Computed values

low-density non-crystalline InGaZnO₄ (mass density 5.53 g/cm³), O atom (bonded to 1 In and 2 Ga at 1.83 to 2.22 Å), undefected host, quenched structure no. 1; HSE06 on r2SCAN geometries (remark: such values missed their lab check; a learned potential made the glass); ¹⁷O C_Q 4.34 MHz